DFT results

Q: What does r2SCAN+D3(BJ) give for the neutral oxygen interstitial in monoclinic Ti3WSi8 (C2) (36-atom host supercell, chemical potentials taken from the elemental phases) (remark: doubtful: it includes the strain energy of another functional's geometry)?
A: The formation enthalpy is -0.78 eV.

Q: What does PET-OMat-S (machine-learned potential) give for a cubic In(001) slab (I-43d) (film thickness 9.0 Å)?
A: The γ_surf is 0.36 J/m².
In the lab, In (phase not stated) shows a mean surface energy of 0.674 J/m² (high temperature, printed temperature unit doubtful).

Q: What does PBEsol give for Al3InGa2P3As3 (Cm) (remark: doubtful)?
A: The average electronic part of the relative permittivity is 10.40 and the direction-averaged n(0) is 3.225.

Q: What does PBE give for rhombohedral Na2TaNbS6 (R3)?
A: The CBM effective mass is 0.49 m_0.

Q: What does revPBE give for the (11-20) surface of Si2CGe (R3m) (6.7 Å film) (remark: doubtful: it includes the strain energy of another functional's geometry)?
A: The γ_surf is 0.37 J/m².

Task: estimate the PET-OMAD-S (machine-learned potential) result for germanium substituting for phosphorus in tetragonal InPS4 (I-4) (on 1 of 5 sublattice sites).
Answer: substitution energy 0.62 eV

Q: What does r2SCAN give for a tetragonal CaCo2As2(101) slab (I4/mmm) (film thickness 3.7 Å) (remark: doubtful: it includes the strain energy of another functional's geometry)?
A: The γ_surf is 1.08 J/m².

Task: estimate the r2SCAN result for orthorhombic Rb2Pd3Se4 (Fddd).
Answer: average volume per atom 27.4 Å3/atom